Within DFT (r2SCAN), TiLi2TeO6 in R3 (cell parameters taken from Li2ZrTeO6) is found to have an average electron effective mass of 0.90 m_0.